DFT results

Q: What does DFT (PBEsol) give for orthorhombic YMnC (Pnma)?
A: The net magnetic moment is 0.0 μB/atom.

Q: What does r2SCAN meta-GGA give for hexagonal Hf<sub>2</sub>Ga<sub>2</sub>N (P6<sub>3</sub>/mmc)?
A: The net magnetic moment is 0.0 μB/atom.

Q: What does r2SCAN meta-GGA give for monoclinic TlGaSe<sub>2</sub> (C2/c)?
A: The net magnetic moment is 0.0 μB/atom.

Q: What does r2SCAN+U+rVV10 give for CoWO₃(SeO₄) (Cmc2₁)?
A: The net magnetic moment is 0.0 μB/atom.

Q: What does r2SCAN meta-GGA give for V2RuAg (Cmmm)?
A: The net magnetic moment is 0.0 μB/atom.

Task: estimate the r2SCAN meta-GGA result for hexagonal MoCoP<sub>2</sub> (P6<sub>3</sub>/mmc).
Answer: net magnetic moment 0.0 μB/atom

Task: estimate the r2SCAN+U result for tetragonal Ti<sub>4</sub>O<sub>5</sub> (I4/m).
Answer: net magnetic moment 0.0 μB/atom

Q: What does r2SCAN meta-GGA give for rhombohedral Ag<sub>3</sub>O (R-3)?
A: The net magnetic moment is 0.0 μB/atom.

Q: What does r2SCAN meta-GGA give for Mn2Pt (Cmcm)?
A: The net magnetic moment is 0.0 μB/atom.

Task: estimate the r2SCAN meta-GGA result for tetragonal TaVMn<sub>2</sub>Sb<sub>2</sub> (P-4m2).
Answer: net magnetic moment 0.3 μB/atom

Q: What does r2SCAN meta-GGA give for hexagonal BaO (P6<sub>2</sub>22)?
A: The net magnetic moment is 0.0 μB/atom.

Task: estimate the r2SCAN meta-GGA result for Zr2GeO6 (P21/c).
Answer: net magnetic moment 0.0 μB/atom

Q: What does r2SCAN+rVV10 give for monoclinic Cr(NH<sub>3</sub>)<sub>4</sub>ICl<sub>2</sub> (C2/m)?
A: The net magnetic moment is 0.0 μB/atom.

Q: What does r2SCAN meta-GGA give for BiIn3Te6 (P21/m)?
A: The net magnetic moment is 0.0 μB/atom.

Task: estimate the r2SCAN+rVV10 result for triclinic AuCAs (P-1).
Answer: net magnetic moment 0.0 μB/atom

Q: What does HSE06 hybrid DFT give for tetragonal ZrRuO<sub>4</sub> (I4<sub>1</sub>md)?
A: The net magnetic moment is 0.0 μB/atom.

Q: What does r2SCAN+rVV10 give for monoclinic AsSe<sub>2</sub> (P2<sub>1</sub>)?
A: The net magnetic moment is 0.0 μB/atom.

Q: What does r2SCAN meta-GGA give for orthorhombic Si<sub>4</sub>C<sub>3</sub>NF (Pnma)?
A: The net magnetic moment is 0.0 μB/atom.

Task: estimate the r2SCAN meta-GGA result for monoclinic HgZnAs<sub>4</sub> (C2).
Answer: net magnetic moment 0.0 μB/atom

Task: estimate the r2SCAN meta-GGA result for YNiZn4 (P-6m2).
Answer: net magnetic moment 0.0 μB/atom

Q: What does r2SCAN meta-GGA give for orthorhombic YZn<sub>4</sub>Ge<sub>2</sub> (Pbam)?
A: The net magnetic moment is 0.0 μB/atom.

Task: estimate the r2SCAN+rVV10 result for triclinic Bi<sub>2</sub>IrVTe<sub>6</sub> (P-1).
Answer: net magnetic moment 0.0 μB/atom

Q: What does HSE06+D3 give for orthorhombic AgRuO(PO<sub>4</sub>) (Pnna) (remark: the magnetic order is undecided)?
A: The net magnetic moment is 0.0 μB/atom.

Task: estimate the r2SCAN meta-GGA result for orthorhombic Fe<sub>2</sub>AlSn (Pmn2<sub>1</sub>).
Answer: net magnetic moment 0.0 μB/atom